DFT results

Task: estimate the PBEsol result for MgAg2HfSe4 (I-4) (remark: without LO-TO splitting).
Answer: top zone-centre optical mode 268 cm⁻¹

Task: estimate the PBEsol result for MnAu5Sb (P4/mmm).
Answer: compression modulus 122 GPa

Task: estimate the HSE06 result for Al₂Si₃Zr₅ (R3̄m, No. 166).
Answer: calculated band gap Eg 0.00 eV

Q: What does r2SCAN give for B₂Cu₂S₃Se (Pc, No. 7)?
A: The length of lattice vector a is 5.785 angstrom, the lattice parameter b is 7.167 angstrom, the lattice constant c is 5.855 angstrom, the ρ is 4.567 g cm⁻³, the average nearest-neighbour interatomic distance is 2.034 angstrom and the cell angle beta (conventional cell) is 104.0 degrees.

Q: What does HSE06 give for In₃NbO₇ (C222₁, No. 20)?
A: The calculated band gap Eg is 2.71 eV.

Task: estimate the PBEsol result for Mn4CoPtNi4 (P4/m) (+1% biaxial strain in the (001) plane) (remark: not the ground state).
Answer: strain perpendicular to the (001) plane -1.022 %

Task: estimate the PET-OMat-S (machine-learned potential) result for Cr₅Fe (Cmmm, No. 65).
Answer: lowest optical phonon frequency at Γ (imaginary shown as negative) 166.4 cm⁻¹

Task: estimate the PBEsol+D3(BJ) result for AsGa₂P (P3̄m1, No. 164) (remark: doubtful: it includes the strain energy of another functional's geometry).
Answer: ΔEf -0.05 eV/atom